Calculated properties

Within r2SCAN+rVV10, the reaction GaCH3(g) → GaCH3* (adsorption of a growth species) on clean InAs(001) β2(2×4) (2.96 nm² cell) (remark: not checked against measurements) is found to have an adsorption energy Ead (more negative means stronger binding) of -2.01 eV.
Within LAK ΔSCF on r2SCAN geometries, the O atom (of those within 4 Å) whose 1s level changes most at an O vacancy holding one H (charge -1; with two electrons trapped on metals) in a-InGaZnO (In:Ga:Zn = 1:3:2) (remark: not checked against measurements; a learned potential made the glass; without the cell's charged background, about 0.2 eV higher per unit of positive charge; some sites may ionize in a larger cell; some sites aren't minima in HSE06; some sites include a lasting rearrangement of the glass; most sites are probably less stable than at charge +1) is found to have an O 1s BE shift vs. the defect-free film's O mean (average of 26 sites) of -0.42 eV, an O 1s chemical shift with respect to the average O 1s binding energy in the defect-free film, lowest of 26 sites of -1.19 eV, a ΔBE(O 1s) relative to the O mean in the defect-free film (max of 26 sites) of 0.41 eV, a relative O 1s binding energy (O mean in the defect-free film set to zero), mean across the 7 sites with 2 Ga + 1 Zn coordination of -0.24 eV, a relative O 1s binding energy (O mean in the defect-free film set to zero), mean across the 3 sites with 1 Ga + 2 Zn coordination of -0.68 eV and a relative O 1s binding energy (O mean in the defect-free film set to zero), mean across the 3 sites with 1 In + 2 Ga coordination of -0.30 eV.
A defect pair of a Se dopant on an As site and an interstitial H atom in zinc-blende GaAs (F-43m) (charge +1, spin 1/2, about C3v symmetry, nucleus: Ga with 1 H at 1.69 Å and 3 As at 2.42 Å, 3.45 Å from the atom with the most spin) was studied in DD-PBE0 on HSE06 geometries (remark: this charge is never the stable one), where its spin-up minus spin-down electron count in the atom's Voronoi cell equals 0.123 electrons.
Within DFT-r2SCAN, Ca-Zr co-doped wurtzite AlN with 8.33% Ca and 8.33% Zr on the cation sites ((0001) film at -3% biaxial strain, one quasi-random Al40Ca4Zr4N48 cell, lowest unconstrained path found for polarization reversal in 48 formula units) (remark: not checked against measurements) is found to have an energy barrier to polarisation reversal, ΔEb of 75.7 meV per formula unit.
the product complex of the gas-phase silylation Ir(EtCp)(CO)2 + SiH4 → Ir(SiH3)(CO)2 + EtCpH (singlet; EtCpH: 1-ethylcyclopentadiene) was studied in ωB97M-V//ωB97X-D3(BJ) (remark: not checked against measurements), where its enthalpy at 298 K with respect to the infinitely separated reactants equals -28.3 kJ mol⁻¹.
Within DFT-HSE06, a defect pair of an Al vacancy and an interstitial H atom in θ-Al2O3 (C2/m) (charge 0, spin 1, on the Al site with 4 O at a mean 1.77 Å, about C1 symmetry, nucleus: O with 3 Al at 1.80 to 1.94 Å, 3.05 Å from the atom with the most spin) is found to have a ¹⁷O HFC principal value Aii (lowest in magnitude) of 15.8 MHz, a ¹⁷O principal hyperfine coupling constant (middle by magnitude) of 16.5 MHz, a largest-magnitude principal value of the ¹⁷O hyperfine tensor of -108 MHz and a core spin-polarisation contribution to A_iso(¹⁷O) of 35.0 MHz.
O_i defect in amorphous In-Ga oxide, cation ratio In:Ga = 2:1 (at a site where it rests at charge 0 as a peroxide ion, with O bonded to Ga at 1.92 Å, In at 2.18 Å, and O bonded to In at 2.15 Å, In at 2.26 Å) was studied in HSE06 (relaxed in HSE06) (remark: a learned potential made the glass; not checked against measurements, and a related check on crystals missed; the RPA puts such levels lower in energy; one site in one model), where its (0/2-) defect level below the bottom of the conduction band equals 0.82 eV.
a Si vacancy with added 4 H near the interface of SiO2 on the polar faces of 4H-SiC (0.7 Å into the 4H-SiC from interface 1, the Si face, (0001), of 4H-SiC against SiO2) was studied in DFT-r2SCAN (remark: one site in one model; this method missed its lab check), where its equilibrium C-H bond length, charge state 0 equals 1.085 Å, its harmonic ν(C-H) at charge state 0 equals 3157 cm^-1, its anharmonic C–H stretch-mode frequency at charge state 0 equals 3041 cm^-1, its harmonic C-D stretch wavenumber at charge state 0 equals 2318 cm^-1 and its anharmonically corrected C-D stretch wavenumber for charge state 0 equals 2255 cm^-1.
the reaction N2O* → NO* + N* on Ir(111) precovered with 2.9 CH2CHCH2 per nm² (1.03 nm² cell) was studied in optB88-vdW//rev-vdW-DF2 (remark: not checked against measurements), where its ΔEr (each adsorbed species calculated separately) equals -1.04 eV.
Within r2SCAN on r2SCAN+rVV10 geometries, a surface Cu atom (bonded to H and 9 Cu, and to Si of the adsorbate; level with the adsorbate-free surface's top heavy atom; one of 2 alike) beside intact adsorbed SiH2(NMe2)2 on bare Cu(111) slab (coverage 1.14 per nm²) is found to have a ground-state partial charge on Cu from Bader analysis of -0.02 e and a Cu Bader charge (core-hole state, incl. hole charge) of 0.49 e.
a wurtzite-type GaN(0001) capacitor with V-terminated VN(111) electrodes at zero bias (8 cation planes thick, rock-salt VN strained to fit the film, single domain, at the interface that the polarization points toward) was studied in r2SCAN+rVV10 (remark: not checked against measurements; an interface reacted; the film reconstructed here), where its areal number density of film N to electrode V contacts equals 9.8 per nm², its shortest N(film)–V(electrode) distance equals 1.89 Å, its average contact length d_avg from nitrogen in the film to vanadium in the electrode equals 1.94 Å, its areal number density of film Ga to electrode V contacts equals 21.2 per nm², its shortest Ga(film)–V(electrode) distance equals 2.51 Å and its average contact length d_avg from gallium in the film to vanadium in the electrode equals 2.92 Å.
the transition state of the gas-phase protolysis Ru(acac)2(CO)2 + H2O2 → Ru(acac)(OOH)(CO)2 + Hacac (singlet path; Hacac: acetylacetone (enol), acac: acetylacetonate) was studied in ωB97X-D3(BJ), where its H-O distance (forming bond) equals 1.11 Å and its Mayer bond order (MBO) of the H–O bond being formed equals 0.68.
the gas-phase ligand exchange SnCl4 + SiF4 → SnCl3F + SiClF3 was studied in PW6B95-D3(BJ)//ωB97X-D3(BJ) (remark: not checked against measurements), where its enthalpy barrier at 298 K with respect to the free reactants on the singlet potential energy surface equals 119.4 kJ mol⁻¹.
Within r2SCAN with half a core hole, an O atom (neighbours Ga at 1.90 Å (which has 4 O), Ga at 2.02 Å (5 O), Zn at 2.06 Å (4 O), Zn at 2.12 Å (4 O); 3.36 Å from the defect) at an O vacancy (charge +2; the missing O was bonded to 1 Ga and 2 Zn; nearest metals Zn at 1.8 Å, Zn at 1.8 Å, Ga at 2.9 Å, Zn at 3.1 Å and Zn at 3.5 Å) in a-Ga-Zn-O (cation ratio Ga:Zn = 1:5) (1 eV broadening, energy scale calibrated to ZnO's measured peak) (remark: such values missed their lab check; a learned potential made the glass) is found to have an oxygen K-edge XAS onset (0.25 Mb cross-section threshold) of 532.13 eV, a normalized first moment of the O K-edge XAS spectrum over 528–548 eV of 538.91 eV, an E_peak (O K-edge XAS, peak 1 of 3) of 534.2 eV, an O K-edge absorption peak energy (2nd of 3 peaks) of 537.1 eV and an O K-edge XAS peak energy E_peak (3rd of 3) of 539.2 eV.
the aqueous cleavage of the Hf-O bond of HfF3-OHf(OH)3 (a cluster model of HfO2) by acid hydrolysis with H3O⁺ (3 further explicit waters, etchant at 1 mol/L, hydrolysis) was studied in ωB97M-V/SMD//B3LYP-D4 (remark: this method missed its lab check; the metal has fewer neighbors than in many solids, so may react far more easily than its film; the metal may hold too few waters; ωB97M-V's barriers on metals are below measured ones; forms with a further bridge, which can be much lower, were left out), where its gas-phase electronic energy term in the Gibbs free energy barrier ΔG‡ at 25 °C equals 55.1 kJ mol⁻¹, its ΔΔG‡_solv (continuum model, 25 °C) equals 19.1 kJ mol⁻¹, its zero-point component ΔE_ZPE of the Gibbs activation energy at 25 °C equals -3.6 kJ mol⁻¹, its thermal enthalpy part of the Gibbs energy barrier at 25 °C equals -1.7 kJ mol⁻¹ and its -TΔS term in the Gibbs free energy barrier at 25 °C equals 3.0 kJ mol⁻¹.
Within r2SCAN+rVV10, the band of the O-H stretch of weakly hydrogen-bonded OH bonded to Si (the higher in wavenumber of 2 such; 3 modes per cell) at the reacting site before the step Al-O-H* + HfCl4 → Al-O-HfCl3* + HCl (earlier: AlMe3 monomer binds at O-H and loses Me as CH4, then H2O replaces the grafted group's Me with OH, releasing CH4 (twice)) on SiO2(101) (α-cristobalite, 4.9 single silanols/nm²) (1.6 nm² cell) (remark: not checked against measurements) is found to have an infrared intensity per cell for polarization perpendicular to the surface of 76 km/mol.
A gain peak (mostly the Si-H stretch of SiH bonded to three Si) in the infrared difference spectrum (after less before, reacting groups only, field normal to the surface, 20 cm-1 line width) of the step H2O(g) → OH* + H* (at the two atoms of one dimer (bare Si and bare Ge)) on otherwise hydrogen-saturated 2×1 silicon (001) surface (2.4 nm² cell) was studied in r2SCAN+rVV10 (remark: the product may have lower forms), where its harmonic normal-mode frequency equals 2136 cm^-1.
A Si atom (in Cl2HSi; bonded to H and 2 Cl, and to O of the surface) of reacted SiHCl3 (split into Cl2HSi (on O) and Cl (on Zn)) on fluorinated wurtzite ZnO(10-10) (F coverage 11.9 nm⁻²) (coverage 0.75 per nm²) was studied in r2SCAN on r2SCAN+rVV10 geometries (remark: the surface is metastable, as it has a lower form; other products may be lower), where its ground-state partial charge on Si from Bader analysis equals 2.91 e, its Si Bader charge (core-hole state, incl. hole charge) equals 2.47 e and its change in adsorbate Bader electron population from the ground state to the core-hole state (overestimates electron transfer) equals 0.30.
Within LAK on r2SCAN geometries, a Zn atom (bonded to 4 O; 2.36 Å from the defect) at interstitial H (charge -1; as a hydroxyl; nearest metals Zn at 2.4 Å, In at 2.7 Å, In at 3.1 Å, Ga at 3.1 Å and Ga at 3.2 Å) in a-InGaZnO (In:Ga:Zn = 4:1:1) (remark: such values missed their lab check; a learned potential made the glass; it may ionize in a larger cell; metals trap two of the electrons, and in HSE06 such forms are almost never as stable as charge +1; includes a lasting rearrangement of the glass; the sign means little, as η is near 1) is found to have a ⁶⁷Zn quadrupolar coupling constant C_Q of -9.7 MHz.
Sc on Si's site next to Sc on Si's site in 4H-SiC (P63mc) (on the quasi-cubic site of Si and the quasi-cubic site of Si, net spin 1 μB at charge -1 and 0 μB at charge -2) was studied in HISS (remark: the pair isn't bound at some charges; this method missed its lab check), where its (-/2-) defect level above the top of the valence band equals 1.23 eV and its (-/2-) defect level below the bottom of the conduction band equals 2.46 eV.
An O atom (bonded to 2 In and 1 Zn; 3.45 Å from the defect) at an O vacancy with one H 3.5 Å away (charge -1; as H on metal; the missing O was bonded to 1 In and 3 Zn; the metals nearest to the vacant site are In at 1.6 Å, In at 1.8 Å, Zn at 2.0 Å, Zn at 3.6 Å and In at 3.9 Å) in non-crystalline InGaZnO4 formed by cooling at 270 kelvin per picosecond was studied in DFT-r2SCAN (remark: such values missed their lab check; a learned potential made the glass; metals trap two of the electrons, and in HSE06 such forms are almost never as stable as charge +1; includes a lasting rearrangement of the glass), where its ¹⁷O quadrupolar coupling constant C_Q equals 3.60 MHz and its asymmetry parameter η of the electric field gradient tensor equals 0.89.
wurtzite AlN with Sb on 33.3% of the cation sites (stress-free, one quasi-random Al32Sb16N48 cell) was studied in HSE06 on r2SCAN+rVV10 geometries (remark: this method missed its lab check), where its theoretical band gap (counting any defect levels) equals 0.8 eV.
Within ωB97X-D3(BJ), gaseous RhH(EtCp)F is found to have a dipole moment of 5.77 D.
the transition state for diffusion of P into the Si-terminated tetragonal MoSi2(112) surface (1.2 P atoms/nm², between its most stable site on the surface and that up to 2.15 Å deep) was studied in rev-vdW-DF2 (remark: the saddle leads to a state with a displaced host atom), where its Δz of P from the topmost clean-surface atoms (positive outward) equals -1.79 Å, its nearest-neighbor P–Si distance equals 2.23 Å, its nearest-neighbor P–Mo distance equals 2.26 Å and its net charge on phosphorus (Bader partitioning) equals -1.31 e.